Crystal & Functional & Energy from the start [eV] \\
\hline
Si: the Si(001) surface with 1 C and 2 H added, and 2 Si removed, structure 9b166e & r²SCAN & -0.74 \\